WC gives Zn$_4$SeS$_3$Br$_4$ (space group P1) a m$_e$* of 0.43 m₀.

vdW-DF2 gives MgZn$_3$Se$_4$ (space group Pm) a m$_e$* of 0.09 m₀.

DFT-r2SCAN gives In3Ga2AlP6 (space group P-4m2) a m$_e$* of 0.14 m₀.

PBEsol+D3(BJ) predicts that SrCdH$_2$O$_2$F$_2$ (space group Pm) has a m$_e$* of 0.46 m₀.

DFT (LDA) predicts that Ca3SiF2 (space group Cmcm) has a m$_e$* of 0.54 m₀.

DFT (LDA) gives Al$_4$N$_3$P (space group I-42m) a m$_e$* of 0.27 m₀.

DFT-PBEsol predicts that NbRhPb (space group F-43m) has a m$_e$* of 0.21 m₀.

GAM gives BePb$_3$S$_4$ (space group C2/m) a m$_e$* of 0.33 m₀.

r2SCAN+D3(BJ)-ATM gives La$_3$Si$_2$N$_3$O$_4$ (space group I-4m2) a m$_e$* of 0.51 m₀.

DFT-PBEsol predicts that Sc$_2$GaN$_3$ (space group P-3m1) has a m$_e$* of 0.38 m₀.

TM gives In$_2$SSe$_2$ (space group Cm) a m$_e$* of 0.13 m₀.

DFT-PBEsol predicts that Mg$_2$Be$_2$SSe$_3$ (space group P3m1) has a m$_e$* of 0.23 m₀.

rVV10 predicts that KHI$_2$ (space group C2/c) has a m$_e$* of 0.33 m₀.

DFT-r2SCAN gives Sr$_2$Zr$_3$O$_8$ (space group C2/m) a m$_e$* of 1.29 m₀.

SOGGA predicts that CuAlBr$_4$ (space group I-4) has a m$_e$* of 0.33 m₀.

DFT-r2SCAN gives BaBi$_2$O$_6$ (space group P-31m) a m$_e$* of 0.46 m₀.

DFT-r2SCAN predicts that GeHfO$_3$ (space group R3m) has a m$_e$* of 0.64 m₀.

HSE12s predicts that Cs$_2$AgF$_5$ (space group P4/mmm) (remark: doubtful) has a m$_e$* of 2.89 m₀.

DFT-r2SCAN predicts that BaSr$_3$Mg$_2$As$_4$ (space group Cm) (remark: doubtful) has a m$_e$* of 0.20 m₀.

r2SCAN+D3(BJ) predicts that La$_2$Al$_2$O$_2$Se$_3$S (space group Pmc2$_1$) has a m$_e$* of 0.75 m₀.

TASK gives NaLi$_3$Te$_2$ (space group P-4m2) (remark: doubtful) a m$_e$* of 0.38 m₀.

DFT-PBEsol predicts that LiTiRhPb (space group F-43m) has a m$_e$* of 1.00 m₀.

HISS gives Ga$_3$AlPSb$_3$ (space group Amm2) a m$_e$* of 0.08 m₀.

r2SCAN+rVV10 predicts that La$_2$FeAlO$_6$ (space group I4/m) (remark: not the ground state; doubtful) has a m$_e$* of 2.27 m₀.

DFT-PBEsol predicts that Sc$_2$YAl$_3$N$_6$ (space group P3m1) (remark: doubtful: the gap is so narrow that the bands may be inverted) has a m$_e$* of 0.34 m₀.

WC predicts that AlVO$_4$ (space group C2/m) (remark: doubtful) has a m$_e$* of 3.03 m₀.

DFT-PBEsol gives Mg3ZnCl8 (space group C2) a m$_e$* of 0.48 m₀.

rMS-RPBEl gives ScInAu2O6 (space group P2/m) a m$_e$* of 2.95 m₀.

DFT-r2SCAN gives CaZnAsF (space group P4/nmm) a m$_e$* of 0.24 m₀.

DFT-r2SCAN predicts that Ag$_4$Al$_4$S$_5$O$_3$ (space group P1) has a m$_e$* of 0.29 m₀.

r2SCAN+rVV10+SOC gives BaCaF$_4$ (space group I4$_1$/amd) a m$_e$* of 0.53 m₀.

mBEEF gives C2I4S2 (space group P21/c) a m$_e$* of 0.80 m₀.